DFT results

Cu4Al3 [R-3] | PET-OMat-S (machine-learned potential) | enthalpy of formation -0.20 eV atom⁻¹
Ti<sub>6</sub>Ga<sub>2</sub>P [P-62m], Zr on the Ti site (Zr<sub>Ti</sub>) (12-fold site), 1 out of 18 | HSE06 | near-Fermi-level density of states (DOS, window half-width ≈ 0.4 eV) 0.612 states/eV per atom
YCo<sub>2</sub>Si<sub>2</sub> [I4/mmm] | HSE06 | near-Fermi-level density of states (DOS, window half-width ≈ 0.2 eV) 0.227 states/eV per atom
MgPd<sub>3</sub>O<sub>6</sub> [Cmmm], Au on the Pd site (Au<sub>Pd</sub>) (6-fold site), 1 out of 12 | PBE0 (remark: doubtful) | calculated widest DOS gap near the Fermi level E<sub>F</sub> 1.630 eV
Mg<sub>3</sub>ZnCd<sub>2</sub>Se<sub>3</sub>Te<sub>3</sub> [Cm] | r2SCAN | Voigt–Reuss–Hill shear modulus 17.04 GPa | VRH-averaged elastic modulus E 45.46 GPa | highest zone-center phonon frequency of the computed cell 262.6 cm^-1 | ν (Hill average) 0.334 | aggregate compressional wave velocity V<sub>P</sub> 3.853 km/s | v<sub>t</sub> (polycrystal) 1.925 km/s
Sr<sub>4</sub>Ca<sub>2</sub>Pt<sub>3</sub>Li<sub>3</sub> [P1] | PBEsol | enthalpy of formation -0.45 eV atom⁻¹
TiIrGe [P-62c] | HSE06 | near-Fermi-level density of states (DOS, window half-width ≈ 0.4 eV) 0.241 states/eV per atom
Hf<sub>10</sub>Ga<sub>6</sub>C [P-31m], neutral native Ga interstitial (Ga<sub>i</sub>), relative to the pure elements, supercell of 34 atoms | PET-OMat-S (machine-learned potential) | formation energy 0.31 eV
SrSnS<sub>2</sub> [P2<sub>1</sub>/m], (010) slab, 4.1-Å-thick slab | HSE12s | calculated minimum direct band gap 2.614 eV
LiF<sub>2</sub>H [P6<sub>3</sub>/mmc], neutral F vacancy (V<sub>F</sub>), relative to the pure elements, supercell of 32 atoms | PBEsol | formation energy 6.49 eV
NbMo5 [C2/m] | PBEsol | Θ<sub>D</sub> (elastic) 456.4 K
SrMg<sub>2</sub>In<sub>9</sub> [P4/mmm] | HSE06 (remark: doubtful) | near-Fermi-level density of states (DOS, window half-width ≈ 0.4 eV) 0.370 states/eV per atom
stannic oxide [Pnma] | r2SCAN | enthalpy of formation -1.73 eV atom⁻¹; vs lab value: SnO2 (tetragonal, P42/mnm): formation enthalpy -577.63 kJ/mol (298 K)
D1a WNi<sub>4</sub> | LDA | near-Fermi-level density of states (DOS, window half-width ≈ 0.2 eV) 0.927 states/eV per atom
WSTe, nanosheet | PBEsol | valence band maximum below the vacuum level 5.00 eV
Cd<sub>2</sub>Cu<sub>3</sub>Ga [P6<sub>3</sub>/mmc] | r2SCAN | calculated E<sub>gap</sub> 0.00 eV